Calculated properties

formula & case & functional & remark & 1σ spread of the O K-edge absorption centroid over 64 sites [eV] & O K-edge XAS centroid (528–548 eV, 1 eV broadening, calibrated to the measured ZnO peak), averaged over the 27 sites bonded to 2 Ga and 1 Zn [eV] & O K-edge XAS centroid (528–548 eV, 1 eV broadening, calibrated to the measured ZnO peak), averaged over the 5 sites bonded to 2 Ga and 2 Zn [eV] & O K-edge XAS centroid (528–548 eV, 1 eV broadening, calibrated to the measured ZnO peak, averaged over the 5 O sites bonded to 3 Ga) [eV] & O K-edge XAS centroid (528–548 eV, 1 eV broadening, calibrated to the measured ZnO peak), averaged over the 12 sites bonded to 1 Ga and 2 Zn [eV] & O K-edge XAS centroid (528–548 eV, 1 eV broadening, calibrated to the measured ZnO peak), averaged over the 12 sites bonded to 1 Ga and 3 Zn [eV] \\
\hline
amorphous ternary oxide containing gallium and zinc in a mole ratio of 1 to 1 & random O atom, non-defective & LAK with a full core hole on r²SCAN geometries & such values missed their lab check; a learned potential made the glass & 0.22 & 538.74 & 538.74 & 538.78 & 538.58 & 538.51 \\